Simulation summary

BiLi5O5 (C2/m, No. 12) | MACE-MPA-0 (machine-learned potential) (remark: without LO-TO splitting) | highest Γ-point phonon frequency: 602 cm⁻¹
GaIr2Mn2Ti2Si (C222, No. 21), parallel spin configuration | DFT-r2SCAN | calculated bandgap energy: 0.0 eV
GeSi8C (R3m, No. 160), -4.5% [11-20] uniaxial strain | DFT-PBEsol | electronic density of states near the Fermi level (within about 0.2 eV): 0.117 states/eV per atom | E(ε) − E(0): 16.46 meV atom⁻¹ | uniaxial tensile stress (negative in compression): -6.422 GPa
C10H8BrN3O2 (P21/m, No. 11), (001) biaxial strain, ε = +1% | DFT-r2SCAN (remark: doubtful: the k-points may have missed a band edge, or a crossing of bands) | hole effective mass (harmonic mean over directions): 4.927 m_e
CdSrO2 (P4/mmm, No. 123) | vdW-DF2 | ΘD (elastic): 385.5 K
AlB2-type niobium diboride (P6/mmm, No. 191) | DFT-HSE06 | electronic density of states near the Fermi level (within about 0.2 eV): 0.289 states/eV per atom | mean Fermi speed: 9.655 10⁵ m/s | isotropic shear modulus μ (Hill approximation): 218.8 GPa | E_Hill: 531.2 GPa | elastic stiffness constant C11: 629.5 GPa | elastic stiffness constant C12: 122.7 GPa; vs experimental value: Young's modulus = 630 GPa
Al2ScLaO6 (Imm2, No. 44), (001) biaxial strain, ε = -0.8% | DFT-r2SCAN | distance from scandium to the furthest atom in its first coordination sphere: 2.177 Å | εzz (z normal to the (001) plane): 0.464 %
Ni3W (Pmmn, No. 59) | TPSS (remark: doubtful: it includes the strain energy of another functional's geometry) | formation enthalpy: -0.1 eV/atom
Al6TiNi3Pt2 (Amm2, No. 38), +1.5% [100] uniaxial strain | SevenNet-0 (machine-learned potential) (remark: doubtful: it relaxed to a cell whose proportions differ from the given one's by over 8%) | average volume per atom: 14 A^3/atom
AlB4As5 (Imm2, No. 44) | GFN1-xTB (tight binding) | calculated minimum direct band gap: 0.512 eV
GaCoMn (I4mm, No. 107) | PET-OMat-S (machine-learned potential) | bulk modulus: 132 GPa
Zn2Cd3SSe4 (R3m, No. 160) | DFT-PBEsol | average volume per atom: 25 A^3/atom
Cd5Hg2S4Se3 (R3m, No. 160) | PET-OMAD-S (machine-learned potential) | lowest zone-center optical phonon frequency (negative if imaginary): 16.31 cm⁻¹
Zn2Be2NaP3 (C2/m, No. 12), R-3m site ordering, fraction of unlike pairs = 67% | HLE16 | threshold energy for strong absorption (10 per micrometer): 3.060 eV | reflectivity at 589 nm: 28.72 % | RI at 589 nm: 3.287 | extinction coefficient at 589 nm: 0.262 | RI at 193 nm: 1.469 | extinction coefficient at 193 nm: 2.583
RbInBiH (P3m1) | DFT-r2SCAN | average volume per atom: 31 A^3/atom
Al3Se2S (C2/c, No. 15) | PET-MAD-S 1.6 (machine-learned potential) | bulk modulus: 66 GPa